Task: estimate the DFT (r2SCAN) result for hexagonal BaLa2Si6 in P6/mmm, #191.
Answer: 450 nm reflectance 43 %, 550 nm reflectance 56 %, 633 nm reflectance 62 % and 650 nm reflectance 63 %

Task: estimate the DFT (r2SCAN) result for monoclinic La3Ag4Ga2 in C2/m, #12.
Answer: ε″ (interband, 3 eV) 6.7 and ε″ (interband, 5 eV) 6.3

Q: What does r2SCAN+rVV10 give for monoclinic Tl2MnSb2S6 in C2/m, #12?
A: The mean atomic volume is 24.5 Å^3/atom.

Q: What does DFT (r2SCAN) give for orthorhombic Y3CoSi2 in Pnma, #62?
A: The J_s is 0.009 T and the Fermi-level spin polarization is 62 %.

Task: estimate the r2SCAN+U shifted to the HSE06 gap result for Na3NiO3 in P-1.
Answer: long-wavelength refractive index 1.79, electronic part of the relative permittivity (ε_el) 3.20, 589 nm refractive index 1.88, double refraction at long wavelengths 0.241, birefringence at 589 nm 0.310 and Abbe number 11

Q: What does DFT (r2SCAN) give for KCrGeS3 in P21/m?
A: The mean atomic volume is 22.8 Å^3/atom.

Q: What does DFT (r2SCAN) give for monoclinic Na3Ce2MgS6 in C2/m, #12?
A: The net magnetization is 0.00 Bohr magnetons per atom.

Task: estimate the DFT (r2SCAN) result for cubic Ca12MgZn6 in Im-3, #204.
Answer: EFG asymmetry (Zn) 0.56, Zn quadrupolar coupling constant C_Q (absolute value) 8.41 MHz and position of the highest-frequency peak in the zinc NQR spectrum 2.39 MHz

Q: What does r2SCAN with spin–orbit coupling give for monoclinic MgH4S2Cl2 in C2/m, #12?
A: The spin splitting of the valence band is 0.00 meV, the spin-splitting parameter α of the valence band is 0.00 eV Å, the spin-orbit-induced spin splitting in the conduction band is 0.00 meV and the spin-splitting strength α in the conduction band is 0.00 eV Å.

Task: estimate the DFT (r2SCAN) result for the 99Ru Mössbauer parameters of orthorhombic Ca3Ru in Pnma, #62.
Answer: Ru IS vs. Ru metal -0.02 mm/s, ruthenium nuclear quadrupole coupling e²Qq -0.11 mm/s, V_zz at the Ru nucleus -1.45 ×10²¹ V/m² and EFG asymmetry (Ru) 0.49

Q: What does DFT (r2SCAN) give for tetragonal Ti2CoZn2 in I4/mmm, #139?
A: The Co quadrupolar coupling constant C_Q (absolute value) is 25.5 MHz, the position of the highest-frequency peak in the cobalt NQR spectrum is 4.97 MHz, the V_zz at the Zn nucleus is -0.81 ×10²¹ V/m², the EFG asymmetry (Zn) is 1, the Zn quadrupolar coupling constant C_Q (absolute value) is 2.39 MHz and the position of the highest-frequency peak in the zinc NQR spectrum is 0.634 MHz.

Task: estimate the hybrid DFT (HSE06) result for tetragonal Cu3S2 in P-421m, #113.
Answer: calculated energy gap 0.00 eV

Task: estimate the r2SCAN shifted to the HSE06 gap result for monoclinic Bi6MgO7(PO4)2 in C2, #5.
Answer: refractive index at 589 nm for light polarized almost perpendicular to the bc plane 2.11, n_b(589 nm) 2.16 and index of refraction at 589 nm for light polarized 3° from the c-axis 2.16

Task: estimate the DFT (r2SCAN) result for trigonal GdPtSbO6 in P312, #149.
Answer: Θ_CW -0.11 K

Task: estimate the r2SCAN+rVV10 result for monoclinic C3H8N4O2 in P21/c, #14.
Answer: 11 component of the elastic stiffness tensor in Voigt notation 16.7 GPa, 12 component of the elastic stiffness tensor in Voigt notation 6.7 GPa, 13 component of the elastic stiffness tensor in Voigt notation 11.9 GPa, 22 component of the elastic stiffness tensor in Voigt notation 32.6 GPa, 23 component of the elastic stiffness tensor in Voigt notation 14.7 GPa and 33 component of the elastic stiffness tensor in Voigt notation 23.4 GPa

Task: estimate the r2SCAN+rVV10 result for C6H12CaO14P2 in P-1.
Answer: distance to the convex hull 133 meV/atom, cohesive energy of the solid 4.79 eV/atom and density 2.02 g/cm3

Task: estimate the DFT (r2SCAN) result for orthorhombic Y4AuS2 in Cmcm, #63.
Answer: 44 component of the elastic stiffness tensor in Voigt notation 32.8 GPa, 55 component of the elastic stiffness tensor in Voigt notation 46.8 GPa and 66 component of the elastic stiffness tensor in Voigt notation 65.8 GPa

Task: estimate the hybrid DFT (HSE06) result for orthorhombic Ba2Sb2S5 in Ima2, #46.
Answer: calculated energy gap 1.45 eV

Task: estimate the hybrid DFT (HSE06) result for monoclinic Rb3K3FeBr8 in C2/m, #12.
Answer: calculated energy gap 3.85 eV

Q: What does DFT (r2SCAN) give for MgPd2P in Pnma?
A: The Re(ε) at 633 nm is 3.5 and the imaginary part of the relative permittivity at 633 nm is 16.

Q: What does DFT (r2SCAN) give for orthorhombic LaYPtCu in Amm2, #38?
A: The formation energy per atom is -0.75 eV/atom.

Task: estimate the r2SCAN+U result for monoclinic Co2P2O7 in P21/c, #14.
Answer: average spin moment per Co atom including induced moments 3 μB

Task: estimate the DFT (r2SCAN) result for orthorhombic CaYPt2 in Amm2, #38.
Answer: V_zz at the Ca nucleus -0.19 ×10²¹ V/m², EFG asymmetry (Ca) 0.88, Ca quadrupolar coupling constant C_Q (absolute value) 0.191 MHz, position of the highest-frequency peak in the calcium NQR spectrum 0.038 MHz, V_zz at the Y nucleus -2.01 ×10²¹ V/m² and EFG asymmetry (Y) 0.33

Q: What does DFT (r2SCAN) give for hexagonal NbPtSi in P-62m, #189?
A: The plasma energy is 2.60 eV, the root mean square (RMS) electron velocity on the Fermi surface is 2.63 ×10⁵ m/s, the figure of merit ρ_0λ is 21.4 ×10⁻¹⁶ Ω m², the minimum plasma frequency is 2.50 eV, the maximum Drude plasma frequency is 2.79 eV and the figure of merit ρλ along the optimal transport axis is 19.4 ×10⁻¹⁶ Ω m².